ScFeAl [Amm2], neutral Sc-on-Al antisite (next to 2 Al, 4 Fe and 6 Sc), 36-atom cell | r²SCAN+rVV10 | density of states within about 0.4 eV of the Fermi energy: 0.671 states/eV per atom | spin polarization near the Fermi level: -27.85 % | net spin magnetic moment per cell: 19.45 μ_B | largest atomic spin magnetic moment: 2.532 μ_B
delafossite silver indium oxide, Al at the Ag position (Al$_{Ag}$), 1 in 16 | PBEsol (remark: doubtful) | calculated E$_{LUMO}$ − E$_{HOMO}$: 0.000 eV
cubic Ca$_2$RuH$_6$ [Fm-3m, No. 225], (111) slab, 12.3 Å film | LDA | VBM depth below vacuum: 4.08 eV
tetragonal diplatinum silicide, Pb at the Pt position (Pb$_{Pt}$), 1 in 16 | r²SCAN | unit cell dimension a: 3.970 Å | cell parameter along the c axis: 6.092 Å | average bond length at the dopant site (10 nearest neighbors): 2.814 Å | relative change in mean atomic volume: 3.568 %